Simulation summary

| compound | space group | case | functional | remark | result | observed |
|---|---|---|---|---|---|---|
| In2SeS | R3m | sheet, 2 layers | optB88-vdW | doubtful | electron affinity 5.3 eV | - |
| La2Ni2In | P4/mbm | (101) surface, 3.5 Å film | PET-OMat-S (machine-learned potential) | - | surface energy 1.0 J/m² | - |
| LiNbO3-type GaFeO3 | - | - | PET-OMat-S (machine-learned potential) | not the ground state; doubtful: the cell and its end members may not have kept one structure | energy of mixing from Fe2O3 and Ga2O3 in the R-3c structure -0.081 meV/atom | - |
| NbWO4 | Cmmm | neutral W vacancy, 24-atom cell | LDA | - | density of states within about 0.4 eV of the Fermi level 0.325 states/eV per atom | - |
| CdBe4S3Se2 | R3m, No. 160 | (11-20) face, 5.4-Å-thick slab | PBEsol | - | electron affinity 3.9 eV | - |
| K4NaCl5 | Immm | (010) surface, 12.3 Å film | PBEsol | - | surface energy 0.1 J/m² | - |
| LaFePtSi2 | I-4m2, No. 119 | - | PBE | - | volume 17 Å³ per atom | - |
| rocksalt scandium monobismuthide | Fm-3m, No. 225 | (110) face, 10.5-Å-thick slab | PET-OMAD-S (machine-learned potential) | - | surface energy 1.0 J/m² | - |
| Si7C | P-43m, No. 215 | substitutional N on the Si site (NSi) (next to 1 C), site fraction 1/28 | PBEsol | - | density of states within about 0.4 eV of the Fermi level 0.143 states/eV per atom | - |
| ZrO2 (zirconium(IV) oxide) | - | (100)-oriented film, thickness ≈ 10 Å | PBEsol | - | lattice constant a 3.578 Å; lattice constant b 3.578 Å; mean distance to the nearest neighbour 2.027 Å; height between the outermost atoms 9.784 Å | - |
| Cs3SnPb2I9 | P-3m1, No. 164 | - | BLYP+D3 | - | energy of formation -1.7 eV per atom | - |
| TiPBr | P3m1 | C substituting for P, 1 in 9 | r2SCAN+D3(BJ) | - | substitution energy 2.5 eV | - |
| Cs2TeI6 | Fm-3m | Hf substituting for Te, 1 in 4 | SCAN | doubtful: it includes the strain energy of another functional's geometry | substitution energy -4.2 eV | - |
| delafossite AgAlO2 | R-3m | (11-20) surface, 4.4 Å film | PBE | - | ionization potential 5.3 eV | - |
| Al2NP | P3m1, No. 156 | substitutional Ge on the Al site (GeAl) (3-fold site), site fraction 1/18 | PBE | - | lattice constant a 3.506 Å; lattice constant c 5.835 Å; mean distance from the doped site to its 3 nearest neighbours 2.452 Å; change in volume per atom 1.821 % | - |
| β-InSe | P63/mmc | sheet, 2 layers | PBE+D3 | - | ionization potential 5.7 eV | - |
| r-BN | R3m | sheet, 1 layer | LDA | - | ionization potential 6.1 eV | - |
| Al5InP6 | Cm, No. 8 | - | PET-OMAD-S+D3(BJ) (machine-learned potential) | - | elastic Debye temperature 443.7 K | - |
| TaNbCP | P-6m2, No. 187 | - | PBEsol | - | lowest optical phonon at the zone centre (negative if imaginary) 120.7 cm⁻¹ | - |
| CdZnSSe | P3m1, No. 156 | neutral Se monovacancy (VSe) (next to 4 Zn), pure-element reservoirs, 36-atom supercell | SevenNet-0 (machine-learned potential) | - | defect formation energy 3.4 eV | - |
| Pd2Si | P-62m | (10-10) surface, 22.4 Å film | revPBE | doubtful: it includes the strain energy of another functional's geometry | surface energy 1.4 J/m² | - |
| MgCdS2 | - | (11-20) film, about 8 Å thick ({110} on the underlying cubic axes), with Se for the outermost S | PBEsol | - | electron affinity 3.9 eV | - |
| Co3Ga | P63/mmc | Li substituting for Ga, 1 in 6 | MACE-MPA-0 (machine-learned potential) | - | substitution energy 1.0 eV | - |
| TlInSe2 (thallium indium selenide) | I4/mcm, No. 140 | (101) face, 7.6-Å-thick slab | PET-MAD-S 1.6 (machine-learned potential) | - | surface energy 0.5 J/m² | - |
| beta-FeB | Pnma | (001) surface, 7.9 Å film | PBE | - | work function 4.7 eV | FeB (Pnma): work function 3.6 eV |
| PtNi2 | - | (001) film, about 12 Å thick ({110} on the underlying cubic axes) | LDA | - | net moment 0.5 μB per atom | - |
| galena (lead monosulfide) | - | (001) face, 5.9-Å-thick slab | PBE | - | electron affinity 2.6 eV | PbS (Fm-3m): electron affinity 4.6 eV (300 K) |
| GeSe (germanium(II) selenide) | - | substitutional As on the Se site (AsSe) in a sheet, in-plane εxx = εyy = -1%, 1/16 substitution | PBE | - | net spin moment of the cell 1 μB; largest spin moment on one atom 0.182 μB | - |
| PbTiO3 | Amm2 | - | PBE | - | lattice constant a 3.904 Å; density 7.696 g/cm³; mean distance to the nearest neighbour 1.980 Å; mean distance from Pb to its 12 nearest neighbours 2.873 Å | PbTiO3 (P4mm): density 7.9 g/cm³ (single crystal) |
| spinel cadmium selenochromite | - | - | MS2 | - | largest spin moment on one atom 2.802 μB | - |
| NbMoC2 | P-3m1, No. 164 | neutral C interstitial (C_i), pure-element reservoirs, 36-atom supercell | r2SCAN | - | defect formation energy 1.8 eV | - |
| 24R-carborundum | R3m, No. 160 | substitutional Al on the Si site (AlSi) (site 6 of 8), 12.5% Al-doped | PBEsol | - | lattice constant a 3.084 Å; lattice constant c 61.44 Å; mean distance from the doped site to its 4 nearest neighbours 1.993 Å; change in volume per atom 2.036 % | - |